Simulation summary

Calculations on (2,4-dimethylpentadienyl)(ethylcyclopentadienyl)ruthenium adsorbed on a full inhibitor layer of acetic acid (bound by AcOH → C2H3O2* + ½ H2; 7.6 per nm²), less one molecule per cell, on clean Ru(0001) (in-plane cell area 1.57 nm²) with r²SCAN+rVV10 yield a minimum interatomic distance between C of the adsorbed molecule and H of the inhibitor layer of 2.48 Å, a height of the precursor Ru atom above the topmost heavy atom of the undisturbed layer of 3.2 Å and a q_Bader of the adsorbed molecule of 0.02 e.